Computed values

Task: estimate the PBEsol result for LaScO₃ (lanthanum scandium oxide) [Imma] (constrained to the LaYO₃ lattice).
Answer: Debye temperature ΘD from the average sound velocity 366.1 K

Q: What does HSE06 give for Cs2YScSe4 [P-3m1] (on the lattice of Cs2YScS4)?
A: The calculated band gap is 2.27 eV.

Task: estimate the evGW@r2SCAN result for LiSr₂CuO₄ (lithium strontium copper oxide) [P4/mmm].
Answer: calculated band gap 2.99 eV

Task: estimate the LDA result for W₂AuAl intermetallic [I4/mmm].
Answer: average volume per atom 15.3 Å³/atom

Task: estimate the r2SCAN result for MnFeNi₄Ga₂ intermetallic [P4/mmm] (+1% strain applied along the [001] axis).
Answer: lattice parameter along the a axis 3.791 Å, lattice parameter c 6.584 Å, D_calc 8.509 g cm⁻³, mean nearest-neighbour distance 2.498 Å, minimum first-shell coordination distance d_min of Mn 2.537 Å and first-shell Mn bond distance (max.) 2.681 Å

Task: estimate the HSE06 result for TiPd₆Ge₆ (titanium palladium germanide) [P6/mmm].
Answer: calculated band gap 0.00 eV

Q: What does r2SCAN+rVV10 give for Sr₂Li₂STeF₂ [P4mm]?
A: The hole conductivity effective mass (directional harmonic mean) is 0.714 m₀ and the optical transition energy (median) is 6.681 eV.

Task: estimate the r2SCAN+rVV10 result for IrTe₆Br₃ [R3̄c] (+1.5% uniaxial deformation along [0001], cell otherwise fixed).
Answer: calculated band gap 1.20 eV

Task: estimate the LAK result for HfTa₃Si₂Ge₂ [Pm] (remark: doubtful: it includes the strain energy of another functional's geometry).
Answer: E_f -0.30 eV atom⁻¹

Q: What does PET-OMAD-S (machine-learned potential) give for In₅AlN₄As₂ [P3m1]?
A: The polycrystalline shear modulus in the Voigt-Reuss-Hill approximation is 20.50 GPa, the modulus of elasticity (Hill average) is 57.27 GPa, the single-crystal elastic constant C11 is 115.3 GPa, the single-crystal elastic constant C12 is 79.96 GPa, the single-crystal elastic constant C13 is 68.82 GPa and the single-crystal elastic constant C33 is 174.4 GPa.

Q: What does PBEsol give for Na2ScSbS4 [P2/m]?
A: The min. optical phonon freq. at Γ (imag. as negative) is 81.19 cm⁻¹, the mean clamped-ion dielectric constant is 8.041 and the n_avg (long-wavelength limit, mean over directions) is 2.836.

Task: estimate the HSE06 result for PbMgZnSe3 [P3m1].
Answer: calculated min. direct gap 2.111 eV

Q: What does MACE-MPA-0+D3(BJ) (machine-learned potential) give for Sn₄GeS₄Se₆ [P3m1] (remark: without LO-TO splitting)?
A: The ω_max(Γ) is 322 cm⁻¹.

Q: What does revPBE0 give for Li₂SiSe₃ [Cmc2₁]?
A: The calculated band gap is 4.09 eV.

Q: What does HSE06 give for LiLa₂O₃H [Immm] (+4.5% [100]/[010] shear strain)?
A: The mean nearest-neighbour distance is 2.112 Å, the minimum first-shell coordination distance d_min of H is 1.778 Å and the first-shell H bond distance (max.) is 1.778 Å.

Q: What does PBEsol give for Mn₃Sn intermetallic [P6₃/mmc]?
A: The net magnetization is 1.25 μB per atom.